With AM05, we obtain for hexagonal lead germanide PbGe2 (space group P-6m2) a ΔH_f of 0.25 eV/atom. Calculations on tetragonal ordered Ba0.5Sr0.5TiSe3 (space group P4/mmm) with r2SCAN meta-GGA (remark: doubtful: it includes the strain energy of another functional's geometry) yield a ΔH_f of -1.58 eV/atom. Calculations on rhombohedral gallium aluminum antimonide Ga6AlSb7 (space group R3m) (uniaxially strained by +1.6% along [0001]) with GGA-PBE yield an average volume per atom of 30.4 Å3/atom. With SCAN, we obtain for AuGaAl (space group F-43m) an average DOS within approximately ±0.2 eV of the Fermi level of 0.278 states/eV per atom and a mean Fermi speed of 12.00 10⁵ m/s. With GGA-PBEsol, we obtain for rhombohedral ordered Cd0.2Zn0.8S0.8Te0.2 (space group R3m) an average volume per atom of 22.3 Å3/atom. With GFN1-xTB (tight binding), we obtain for tetragonal iridium cobalt silicide IrCo4Si10 (space group I4/mmm) (remark: without LO-TO splitting) a top zone-centre optical mode of 393 1/cm. Calculations on orthorhombic ordered Mg0.25Cd0.25Zn0.5O (space group Imm2) with MACE-MPA-0 (machine-learned potential) (remark: doubtful: it relaxed to a cell whose proportions differ from the given one's by over 8%) yield a polycrystalline shear modulus in the Voigt-Reuss-Hill approximation of 42.02 GPa, a Hill-averaged Young's modulus of 110.6 GPa, a frequency of the highest optical mode at Γ in the computed cell of 504.6 1/cm and an energy per atom referenced to the P4/mmm atomic arrangement of -8.006 meV per atom. Calculations on trigonal Pd-In compound PdIn (space group P-3m1) with TPSS yield an average DOS within approximately ±0.2 eV of the Fermi level of 0.418 states/eV per atom. Calculations on rhombohedral Sb2S3 (space group R-3m) (+0.75% (0001) biaxial strain) with PBE+D3(BJ) yield a minimum optical phonon frequency ω_min at the Γ point (imaginary modes negative) of 55.72 1/cm. Calculations on tetragonal lead cobalt magnesium oxide Pb2CoMgO4 (space group P4/mmm) with rVV10 yield a net spin moment of 0.07 μ_B/atom. With GGA-PBEsol, we obtain for monoclinic titanium molybdenum silicide Ti3MoSi4 (space group Pm) (uniaxially strained by +1% along [010]) a calculated energy gap of 0.00 eV. Calculations on orthorhombic calcium nickel arsenide Ca4Ni5As5 (space group Cmcm) with GGA-PBE yield a ΔH_f of -0.74 eV/atom.